DFT results

- a 3-atom Ta cluster on monolayer WSe2, lowest form found, unreacted with the surface: PBEsol (remark: the same calculation in r2SCAN+rVV10 missed its lab check; rests on an intact structure that is metastable against reacting with the surface) per-atom dissociation energy of the supported cluster into isolated adatoms 2.68 eV, energy required to detach a single atom from the cluster onto the bare surface as an isolated adatom 4.93 eV
- alpha-Al2O3 (R-3c), W on Al's site, neutral, 3 unpaired electrons, 1e20 defects/cm³, averaged over directions: HSE06 (partly with r2SCAN force constants) + T-matrix and Boltzmann transport (remark: the same calculation in r2SCAN missed its lab check; leaves out scattering by the defect's spin or reorientation; may not be converged in the phonon mesh) lattice thermal conductivity κ$_{L}$ at 300 K in the mass-only approximation for defect scattering 26.6 W m-1 K-1, κ$_{lat}$ at 300 K with the defect modeled as a pure force-constant perturbation 33.5 W m-1 K-1
- bare monoclinic HfO2(001), etch step HF(g) → F (on 2 Hf) + H (on 1 O) (HF splitting its H-F bond, starting over Hf and O), 1.06 nm² cell: ωB97M-V//r2SCAN+rVV10 (remark: not checked against measurements; other bonds change too; the surface is metastable, as it has a lower form) net energy change ΔE from infinitely separated reactants to the lowest-energy product structure found for the same dissociation (whether or not bonded as in the equation) -3.16 eV
- alpha-cristobalite SiO$_{2}$ (101) surface, single silanol coverage 4.9 /nm², reaction O-MoCl4* + H2O → O-MoCl3(OH)* + HCl (co-reactant's ligand exchange; following O-H* + MoCl5 → O-MoCl4* + HCl; the grafted Mo is bonded to one O of the surface), 1.63 nm² supercell: r2SCAN+rVV10 ΔE$_{ZPE}$ of the intrinsic activation barrier (adsorbed state → TS) -0.13 eV, ZPE(TS) − ZPE(separated reactants) -0.01 eV, zero-point correction to E$_{ads}$ before reaction 0.13 eV, ZPE contribution to the overall reaction energy, with reactants and products both at infinite separation -0.04 eV
- a-Si$_{3}$N$_{4}$ with 4.3 NH$_{2}$/nm² and 4.3 NH/nm², reaction Ru(tmm)(CO)3 → Ru(tmm)(CO)2* + CO (Ru(tmm)(CO)3 = tricarbonyl(trimethylenemethane)ruthenium) at a full inhibitor layer of 2,2,6,6-tetramethyl-3,5-heptanedione (enol) (bound by Hthd + NH2* → C11H19O2* + NH3; 1.7 per nm²), less one molecule per cell,, surface cell area 1.16 nm²: r2SCAN+rVV10 (remark: one patch of a glass that a learned potential made; the reference layer relaxed to a lower form; the slab has a lower form) QTAIM charge of the reacting N atom at the transition state -1.55 e, QTAIM charge of the reacting Ru atom at the transition state 0.85 e, QTAIM charge of the reacting C atom at the transition state 1.17 e
- Ag replacing Si at the Σ11 (113)[1$\bar{1}$0] STGB in fluorite-structure CoSi$_{2}$, site of lowest segregation energy, one solute atom per 0.94 nm²: r2SCAN distance from the Ag solute to the nearest Si atom 2.46 angstrom, distance from the Ag solute to the nearest Co atom 2.58 angstrom, Bader partial charge of the Ag impurity atom -0.15 e, V$_{Voronoi}$ of the Ag solute 16.8 Å³
- bare Ru(10-10), reaction MoO2Cl2 → MoO2Cl* + Cl*, 0.92 nm² cell, gas at 10 Pa: transition-state theory on optB88-vdW//r2SCAN+rVV10 (remark: r2SCAN+rVV10 missed its lab check on sticking probabilities; its electronic state is in doubt; no saddle was found; r2SCAN+rVV10's magnetism here may be an artefact; the path is probably at a poor site) log10 of the site-normalized forward reaction rate in s⁻¹ at 250 °C, treating the reaction as irreversible 4.2
- monoclinic Hf$_{0.5}$Zr$_{0.5}$O$_{2}$ of space group P21/c doped with Ga at a 3.12% cation-site fraction and F at a 1.56% anion-site fraction, stress-free, Zr$_{16}$Hf$_{15}$GaO$_{63}$F SQS supercell, one configuration: r2SCAN+rVV10 average Bader charge of Ga 2.03 e, average Bader charge of Hf 2.72 e, average Bader charge of Zr 2.69 e, average Bader charge of O -1.35 e, average Bader charge of F -0.80 e
- NiAl (Pm$\bar{3}$m), B$_{i}$ center, lowest-energy site, B coordinated by 2 Ni and 4 Al, referenced to α-rhombohedral B: r2SCAN (remark: not checked against measurements) solution energy without ZPE correction 2.94 eV
- w-GaN, (0001) epitaxial film, in-plane biaxial strain -1%: PBEsol (remark: not checked against measurements) piezoelectrically stiffened longitudinal sound velocity along the c axis 8.10 km/s
- neutral Ni atom interacting with a neutral Lu atom in vacuum, spin treatment: unrestricted, state: lowest found: scalar-relativistic r2SCAN net number of unpaired spins at a separation of 1.3 Å 1, net number of unpaired spins at a separation of 1.4 Å 1, net number of unpaired spins at a separation of 1.5 Å 1, net number of unpaired spins at a separation of 1.6 Å 1, net number of unpaired spins at a separation of 1.8 Å 1, net number of unpaired spins at a separation of 2 Å 1
- HfZrO$_{4}$ (Pc), Pt$_{Hf}$ center, spin magnetic moments of 1 and 0 μB in charge states -5 and -6, respectively: HSE06 (remark: it has rearranged away from the named sites; one charge is never the lowest (negative U); an unsure charge correction; the host also self-traps holes; such energies were too low in their lab check) vertical luminescence energy for valence-band hole capture, initial defect charge -6 3.18 eV, vertical valence-band-to-defect transition energy, initial charge -5 5.25 eV
- O-covered Cu(110) at a coverage of 2.8 O atoms/nm², starting from the clean surface, removal of one surface atom as Cu(g), 0.72 nm² supercell: rev-vdW-DF2//r2SCAN+rVV10 (remark: not checked against measurements; a rebuilt layer, which a real surface needn't reach; an upper bound) energy cost of removal at the easiest site found, with any ligands abstracted from the surface 3.70 eV
- one Cl atom replacing one O atom in amorphous In-Ga oxide (In:Ga atomic ratio 2:1), O position, pre-defect bond distances (Å): 1.85 (Ga), 2.17 (In), 2.18 (In), 2.23 (Ga): HSE06 (remark: a learned potential made the glass; not checked against measurements; one site in one model) ΔE for filling V_O with ½Cl$_{2}$ (q = 0 → +1, E$_{F}$ = E$_{CBM}$, negative if favorable) -1.77 eV, ΔE for filling V_O with ½Cl$_{2}$ (q = +2 → +1, E$_{F}$ = E$_{CBM}$, negative if favorable) -1.09 eV
- ZrO$_{2}$ (polar orthorhombic Pca2₁) doped with Ga on 6.25% of the cation sublattice and charge-balanced by vacancies on 1.56% of O sites, (001) film, -2% epitaxial strain, one Zr$_{30}$Ga$_{2}$O$_{63}$ SQS supercell: LDA (remark: not checked against measurements) cell length a 5.093 angstrom, lattice constant b 4.907 angstrom, lattice parameter c 5.097 angstrom
- the gas-phase reaction MoH6 + NH3 → MoH5(NH2) + H2: PBE0-D3(BJ) (remark: not checked against measurements; the reactants first form a complex; the barrier from the reactants' complex may be much higher) enthalpy of activation at 298 K (one step, relative to separated reactants) -29.1 kJ mol⁻¹, activation entropy at 298 K and 1 bar for a single step, relative to separated reactants -132 J/(mol K)